[r²SCAN] S substituting for Ir at the IrAl(110)/Ta-terminated WC-type TaN(0001) coincidence interface, substituting on the most open Ir site, one solute atom per 1.14 nm², matched at 9:16 surface cells, rotated by 5.9°, TaN strained by -0.4% and -4.2% (remark: not checked against measurements; an idealized interface, with no sites tried inside the TaN): impurity segregation energy with respect to a substitutional lattice site in bulk IrAl (negative if bound) = -1.93 eV
[r²SCAN] Al-site Sn at the [11̄0] symmetric tilt Σ3 (111) grain boundary in CsCl-type IrAl, one solute per 0.62 nm² of GB, occupying the most loosely packed Al site (remark: not checked against measurements): impurity segregation energy with respect to a substitutional lattice site in bulk IrAl (negative if bound) = -2.63 eV